ZnCdO2 (space group P4/mmm), (110) surface, 4.5 Å film
functional: r2SCAN meta-GGA
surface energy: 0.65 J/m²

ZrO2 (space group P42/nmc), (100) surface, 3.6 Å film
functional: DFT (PBE)
surface energy: 0.76 J/m²
measured: ZrO2 (tetragonal, P42/nmc): mean surface energy 0.9 J/m² (powder, nanostructure, surface enthalpy, nanocrystalline, area from XRD crystallite size, oxide melt solution calorimetry)

Cu3Al (space group Pmmn), (100) surface, 4.2 Å film
functional: revPBE
remark: doubtful: it includes the strain energy of another functional's geometry
surface energy: 1.08 J/m²

InAlPSb(11$\bar{2}$0) slab (space group R3m), 10.7 Å thick film
functional: PBEsol+D3(BJ)
remark: doubtful: it includes the strain energy of another functional's geometry
surface energy: 0.89 J/m²

HZO (HfZrO$_4$) (space group Pc), (010) surface, 10.1 Å thick film
functional: DFT-LDA
remark: doubtful: it includes the strain energy of another functional's geometry
surface energy: 2.18 J/m²

CuPt-ordered InGaP2 (space group R3m), (11-20) surface, 4.1 Å film
functional: PW91
remark: doubtful: it includes the strain energy of another functional's geometry
surface energy: 0.52 J/m²

C16 Zr$_2$Ni(101) slab, 10.2 Å thick film
functional: DFT-LDA
remark: doubtful: it includes the strain energy of another functional's geometry
surface energy: 2.06 J/m²

In$_2$BAs$_3$(11$\bar{2}$0) slab (space group P3m1), 6.1 Å thick film
functional: PBE+D3(BJ)
remark: doubtful: it includes the strain energy of another functional's geometry
surface energy: 0.34 J/m²

In4AlP3Sb2 (space group Cm), (010) surface, 8.5 Å film
functional: r2SCAN+D3(BJ)-ATM
remark: doubtful: it includes the strain energy of another functional's geometry
surface energy: 0.65 J/m²

Li$_2$ZnGe(110) slab (space group F$\bar{4}$3m), 4.3 Å thick film
functional: DFT (PBEsol)
surface energy: 0.68 J/m²

YPtGa$_3$(100) slab (space group I$\bar{4}$m2), 6.1 Å thick film
functional: MACE-MPA-0 (machine-learned potential)
surface energy: 1.09 J/m²

VGeO$_4$(010) slab (space group Cmmm), 12.9 Å thick film
functional: DFT (PBEsol)
surface energy: 0.60 J/m²